| Compound | Space group | System | Functional | Remark | Log10 of the vacancies per host atom needed to trap half of the He (100 °C) | Log10 of the vacancies per host atom needed to trap half of the He (400 °C) | Log10 of the vacancies per host atom needed to trap half of the He (800 °C) |
|---|---|---|---|---|---|---|---|
| pentatitanium trisilicide | P63/mcm, hexagonal | He bound to the Ti vacancy, energetically most favorable Ti site | r²SCAN | not checked against measurements | -12.3 | -7.2 | -4.8 |
| cobalt aluminide | Pm-3m, cubic | He bound to the Co vacancy | r²SCAN | not checked against measurements; run without spin, though r2SCAN would give the crystal moments | -50.8 | -28.1 | -17.5 |
| vanadium disilicide | P6222, hexagonal | He bound to the Si vacancy | r2SCAN+rVV10 on rescaled r2SCAN geometries | not checked against measurements | -44.5 | -24.7 | -15.5 |
| ScAl | Pm-3m, cubic | He bound to the Al vacancy | PBEsol on rescaled r2SCAN geometries | not checked against measurements | -18.3 | -10.4 | -6.8 |